First-principles data

When Pd5Ge (C2/m) is calculated with GGA-PBEsol (remark: without LO-TO splitting), the highest phonon wavenumber at q = 0 (without LO–TO splitting) is 245 cm⁻¹. When AgCu3Ga2 (P3m1) is calculated with SCAN, the mean density of states in a window of roughly ±0.2 eV centred on E_F is 0.282 states/eV per atom.